## La3Ag2Al7 (#166)
rMS-RPBEl results
DOS near E_F (about ±0.4 eV): 0.399 states/eV per atom

## ZnSbN (#8), indium-for-zinc substitution (site 2 of 2), 1 in 10
OFR2 results
remark: doubtful: the average over energy may be far from the value at the Fermi level itself, and can even change the other way
DOS near E_F (about ±0.4 eV): 0.168 states/eV per atom

## Ba2Ir3O9 (#197), ruthenium-for-iridium substitution, 1 in 6
r2SCAN+D3(BJ) results
DOS near E_F (about ±0.4 eV): 0.521 states/eV per atom

## Ti2Ag (I4/mmm), Cu substituting for Ti, 1 in 18
DFT-r2SCAN results
DOS near E_F (about ±0.4 eV): 0.726 states/eV per atom

## NbMo17C9 (#8)
r2SCAN-L results
DOS near E_F (about ±0.4 eV): 0.642 states/eV per atom

## SrMgNiGa (R3m), Ba substituting for Sr, 1 in 8
DFT-HSE06 results
DOS near E_F (about ±0.4 eV): 0.504 states/eV per atom

## MoAl12 (#204), niobium-for-molybdenum substitution, 1 in 4
HSE12s results
remark: doubtful
DOS near E_F (about ±0.4 eV): 0.298 states/eV per atom

## RhCo6 (#139), aluminum-for-cobalt substitution (site 2 of 3), 1 in 30
DFT-PBEsol results
DOS near E_F (about ±0.4 eV): 1.242 states/eV per atom
near-E_F spin polarization: -40.29 %
net spin magnetic moment per cell: 48.75 Bohr magnetons
highest spin magnetic moment among all atomic sites: 1.705 Bohr magnetons

## Pd12AuIn3 (#123), neutral vacant indium site (site 1 of 2), 32-atom cell
rev-vdW-DF2 results
DOS near E_F (about ±0.4 eV): 0.927 states/eV per atom

## Hf2Ti2SSe7 (#156), scandium-for-titanium substitution (site 2 of 2), 12.5% Sc
rMS-RPBEl results
remark: doubtful: the average over energy may be far from the value at the Fermi level itself, and can even change the other way
DOS near E_F (about ±0.4 eV): 0.159 states/eV per atom

## Ti3IrRh2 (#123)
HSEsol results
DOS near E_F (about ±0.4 eV): 0.714 states/eV per atom

## SrLa3Al8 (P3m1), Si substituting for Al (site 1 of 4), 1 in 24
DFT-r2SCAN results
DOS near E_F (about ±0.4 eV): 0.552 states/eV per atom